- TaCoPtAl [F$\bar{4}$3m]: r2SCAN meta-GGA reflectivity at 589 nm 47.73 %, n at 589 nm 4.448, Im(ñ) at 589 nm 2.088, n at 193 nm 2.241, Im(ñ) at 193 nm 2.274
- Sr$_2$La$_2$NiW$_2$O$_{12}$ [R$\bar{3}$m], under 5 GPa pressure: SevenNet-0 (machine-learned potential) atomic volume 12.6 A^3/atom
- Lu2C [P-3m1]: DFT-LDA atomic volume 19.4 A^3/atom
- SrCu$_3$Ge$_4$O$_{12}$ [Im$\bar{3}$]: HSEsol total magnetic moment per atom 0.15 μB per atom
- MgCdZnSe$_3$ [P6$_3$mc], under 3 GPa pressure: DFT (PBEsol) E$_{onset}$ (α = 10 μm⁻¹) 2.847 eV, reflectivity at 589 nm 23.01 %, n at 589 nm 2.829, Im(ñ) at 589 nm 0.192, n at 193 nm 2.283, Im(ñ) at 193 nm 2.252
- ZrNbMn$_2$Ge$_2$ [P4mm]: PET-OMat-S (machine-learned potential) ΔH$_f$ -0.50 eV atom⁻¹
- NbW2Co4 [I4mm]: PET-OMat-S (machine-learned potential) (remark: without LO-TO splitting) top zone-centre optical mode 220 cm-1
- Ti3Ni4Ge2Si2 [Immm], +1% biaxial strain in the (001) plane: SevenNet-0 (machine-learned potential) atomic volume 13.4 A^3/atom
- RuIr [Pmma]: r2SCAN+SOC computed bandgap 0.00 eV
- Ga$_4$Te$_2$SeS [Pm], uniaxial strain ∥ [010]: +1%: rev-vdW-DF2 strain energy E$_s$ 0.663 meV per atom, uniaxial tensile stress (negative in compression) 0.554 GPa
- Ti$_2$CrN [P6$_3$/mmc]: r2SCAN meta-GGA a-axis length 2.944 Å, unit-cell parameter c 13.65 Å, mass density 5.241 g/cm^3, average nearest-neighbor distance ⟨d$_{NN}$⟩ 2.260 Å
- Cr$_2$TeO$_6$ [P4$_2$/mnm], non-spin-polarized: MS2 (remark: doubtful: it includes the strain energy of another functional's geometry) E − E(FM start) 1823 meV per Cr atom